Calculated properties

Calculations on Mg on Ge's site in alpha-quartz GeO2 in P3121 with DD-RSH-CAM (remark: this charge state isn't settled) yield a r<sub>min</sub>(Mg–O), charge state q = +4 of 2.00 Å, a Mg displacement from the ideal lattice site, charge state +4 of 2.42 Å, a r<sub>min</sub>(Mg–O), charge state q = +3 of 1.83 Å, a Mg displacement from the ideal lattice site, charge state +3 of 2.29 Å, a r<sub>min</sub>(Mg–O), charge state q = -1 of 1.85 Å and a Mg displacement from the ideal lattice site, charge state -1 of 0.37 Å. With DD-RSH-CAM, we obtain for a Mg-on-W substitution (Mg<sub>W</sub>) in WO<sub>3</sub> (tungstia) in P2<sub>1</sub>/c (remark: this charge state isn't settled) a r<sub>min</sub>(Mg–O), charge state q = -1 of 1.89 Å, a Mg displacement from the ideal lattice site, charge state -1 of 0.47 Å, a r<sub>min</sub>(Mg–O), charge state q = -4 of 1.97 Å and a Mg displacement from the ideal lattice site, charge state -4 of 0.09 Å. With HSE06, we obtain for Mg on Dy's site in Dy2O3 in Ia-3 (on the 8a site with 6 O neighbours at a mean 2.28 Å) a r<sub>min</sub>(Mg–O), charge state q = +3 of 1.93 Å, a Mg displacement from the ideal lattice site, charge state +3 of 0.66 Å, a r<sub>min</sub>(Mg–O), charge state q = +2 of 1.96 Å, a Mg displacement from the ideal lattice site, charge state +2 of 0.48 Å, a r<sub>min</sub>(Mg–O), charge state q = +1 of 2.01 Å and a Mg displacement from the ideal lattice site, charge state +1 of 0.34 Å. With DD-RSH-CAM, we obtain for a Mg-on-Hf substitution (Mg<sub>Hf</sub>) in HfO<sub>2</sub> (hafnium(IV) oxide) in Pca2<sub>1</sub> a r<sub>min</sub>(Mg–O), charge state q = -2 of 2.05 Å and a Mg displacement from the ideal lattice site, charge state -2 of 0.12 Å. With HSE06, we obtain for Mg on Zr's site in PbZrO3 in Pbam a r<sub>min</sub>(Mg–O), charge state q = 0 of 2.05 Å, a Mg displacement from the ideal lattice site, charge state 0 of 0.12 Å, a r<sub>min</sub>(Mg–O), charge state q = -2 of 2.07 Å and a Mg displacement from the ideal lattice site, charge state -2 of 0.03 Å. Calculations on Mg on Al's site in α-Al2O3 in R-3c with DD-RSH-CAM yield a r<sub>min</sub>(Mg–O), charge state q = +3 of 1.81 Å, a Mg displacement from the ideal lattice site, charge state +3 of 0.62 Å, a r<sub>min</sub>(Mg–O), charge state q = +1 of 1.86 Å, a Mg displacement from the ideal lattice site, charge state +1 of 0.24 Å, a r<sub>min</sub>(Mg–O), charge state q = 0 of 1.89 Å and a Mg displacement from the ideal lattice site, charge state 0 of 0.17 Å. Calculations on the Mg interstitial (Mg<sub>i</sub>) in polar orthorhombic zirconium(IV) oxide with HSE06 yield a r<sub>min</sub>(Mg–O), charge state q = +2 of 1.89 Å and a r<sub>min</sub>(Mg–O), charge state q = 0 of 1.92 Å. With DD-RSH-CAM, we obtain for a Mg-on-Hf substitution (Mg<sub>Hf</sub>) in ordered Hf<sub>0.5</sub>Zr<sub>0.5</sub>O<sub>2</sub> in Cmmm a r<sub>min</sub>(Mg–O), charge state q = +2 of 1.86 Å, a Mg displacement from the ideal lattice site, charge state +2 of 0.51 Å, a r<sub>min</sub>(Mg–O), charge state q = +1 of 1.91 Å, a Mg displacement from the ideal lattice site, charge state +1 of 0.42 Å, a r<sub>min</sub>(Mg–O), charge state q = -1 of 2.08 Å and a Mg displacement from the ideal lattice site, charge state -1 of 0.10 Å. With DD-RSH-CAM, we obtain for a Mg-on-Ti substitution (Mg<sub>Ti</sub>) in rutile (titanium(IV) oxide) a r<sub>min</sub>(Mg–O), charge state q = 0 of 1.94 Å, a Mg displacement from the ideal lattice site, charge state 0 of 0.24 Å, a r<sub>min</sub>(Mg–O), charge state q = -2 of 2.06 Å and a Mg displacement from the ideal lattice site, charge state -2 of 0.00 Å. With HSE06, we obtain for the Mg interstitial (Mg<sub>i</sub>) in tetragonal barium metatitanate in P4mm (remark: the perfect host is probably unstable at 0 K) a r<sub>min</sub>(Mg–O), charge state q = +2 of 1.92 Å. With HSE06, we obtain for Mg on Zn's site in ZnInGaO4 in R3m (remark: this charge state isn't settled) a r<sub>min</sub>(Mg–O), charge state q = +2 of 1.92 Å, a Mg displacement from the ideal lattice site, charge state +2 of 0.38 Å, a r<sub>min</sub>(Mg–O), charge state q = 0 of 1.99 Å and a Mg displacement from the ideal lattice site, charge state 0 of 0.07 Å. Calculations on a Mg-on-Ta substitution (Mg<sub>Ta</sub>) in B-ditantalum pentoxide in C2/c with r2SCAN (remark: this charge state isn't settled) yield a r<sub>min</sub>(Mg–O), charge state q = -3 of 1.96 Å and a Mg displacement from the ideal lattice site, charge state -3 of 0.07 Å. With r2SCAN, we obtain for interstitial Mg in wurtzite ZnO in P63mc a r<sub>min</sub>(Mg–O), charge state q = +2 of 1.93 Å. With DD-RSH-CAM, we obtain for a Mg-on-Nb substitution (Mg<sub>Nb</sub>) in ferroelectric lithium metaniobate in R3c a r<sub>min</sub>(Mg–O), charge state q = -3 of 2.03 Å and a Mg displacement from the ideal lattice site, charge state -3 of 0.07 Å. Calculations on the Mg interstitial (Mg<sub>i</sub>) in Si<sub>2</sub>ON<sub>2</sub> (disilicon dinitride oxide) in Cmc2<sub>1</sub> with HSE06 (remark: the guest may have taken a host atom's site; this charge state isn't settled) yield a r<sub>min</sub>(Mg–O), charge state q = -3 of 1.85 Å and a r<sub>min</sub>(Mg–O), charge state q = -4 of 1.86 Å. Calculations on the Mg interstitial (Mg<sub>i</sub>) in cubic scandium sesquioxide in Ia-3 with r2SCAN yield a r<sub>min</sub>(Mg–O), charge state q = +1 of 2.04 Å and a r<sub>min</sub>(Mg–O), charge state q = 0 of 2.04 Å. Calculations on Mg on Y's site in cubic Y2O3 in Ia-3 (on the 24d site with 6 O neighbours at a mean 2.28 Å) with DD-RSH-CAM yield a r<sub>min</sub>(Mg–O), charge state q = +3 of 2.01 Å, a Mg displacement from the ideal lattice site, charge state +3 of 0.48 Å, a r<sub>min</sub>(Mg–O), charge state q = +2 of 2.01 Å, a Mg displacement from the ideal lattice site, charge state +2 of 0.53 Å, a r<sub>min</sub>(Mg–O), charge state q = +1 of 2.11 Å and a Mg displacement from the ideal lattice site, charge state +1 of 0.25 Å. With DD-RSH-CAM, we obtain for interstitial Mg in YAG (Y3Al5O12) in Ia-3d a r<sub>min</sub>(Mg–O), charge state q = +2 of 1.84 Å, a r<sub>min</sub>(Mg–O), charge state q = +1 of 1.83 Å and a r<sub>min</sub>(Mg–O), charge state q = 0 of 2.03 Å. With DD-RSH-CAM, we obtain for a Mg-on-Nb substitution (Mg<sub>Nb</sub>) in B-diniobium pentoxide (remark: this charge state isn't settled) a r<sub>min</sub>(Mg–O), charge state q = -1 of 1.95 Å, a Mg displacement from the ideal lattice site, charge state -1 of 0.22 Å, a r<sub>min</sub>(Mg–O), charge state q = -2 of 2.01 Å, a Mg displacement from the ideal lattice site, charge state -2 of 0.18 Å, a r<sub>min</sub>(Mg–O), charge state q = -3 of 1.98 Å and a Mg displacement from the ideal lattice site, charge state -3 of 0.12 Å. Calculations on a Mg-on-Be substitution (Mg<sub>Be</sub>) in wurtzite beryllium monoxide with r2SCAN yield a r<sub>min</sub>(Mg–O), charge state q = -2 of 1.85 Å and a Mg displacement from the ideal lattice site, charge state -2 of 0.19 Å. Calculations on a Mg-on-Te substitution (Mg<sub>Te</sub>) in paratellurite (tellurium(IV) oxide) with DD-RSH-CAM yield a r<sub>min</sub>(Mg–O), charge state q = 0 of 1.93 Å, a Mg displacement from the ideal lattice site, charge state 0 of 0.29 Å, a r<sub>min</sub>(Mg–O), charge state q = -2 of 1.91 Å and a Mg displacement from the ideal lattice site, charge state -2 of 0.24 Å. With HSE06, we obtain for the Mg interstitial (Mg<sub>i</sub>) in β-gallium sesquioxide in C2/m a r<sub>min</sub>(Mg–O), charge state q = +2 of 1.91 Å. Calculations on a Mg-on-Sn substitution (Mg<sub>Sn</sub>) in tetragonal rutile tin(IV) oxide with HSE06 (remark: this charge state isn't settled) yield a r<sub>min</sub>(Mg–O), charge state q = -1 of 2.02 Å, a Mg displacement from the ideal lattice site, charge state -1 of 0.12 Å, a r<sub>min</sub>(Mg–O), charge state q = -2 of 2.08 Å and a Mg displacement from the ideal lattice site, charge state -2 of 0.00 Å. With HSE06, we obtain for the Mg interstitial (Mg<sub>i</sub>) in low quartz (silicon(IV) oxide) a r<sub>min</sub>(Mg–O), charge state q = +2 of 2.00 Å and a r<sub>min</sub>(Mg–O), charge state q = 0 of 1.82 Å. Calculations on the Mg interstitial (Mg<sub>i</sub>) in HfSiO<sub>4</sub> (hafnium(IV) silicate) in I4<sub>1</sub>/amd with DD-RSH-CAM (remark: this charge state isn't settled) yield a r<sub>min</sub>(Mg–O), charge state q = -2 of 1.98 Å and a r<sub>min</sub>(Mg–O), charge state q = -3 of 1.98 Å. Calculations on Mg on Cu's site in Cu2O in Pn-3m with HSE06 yield a r<sub>min</sub>(Mg–O), charge state q = +1 of 1.88 Å, a Mg displacement from the ideal lattice site, charge state +1 of 0.01 Å, a r<sub>min</sub>(Mg–O), charge state q = 0 of 1.90 Å and a Mg displacement from the ideal lattice site, charge state 0 of 0.01 Å.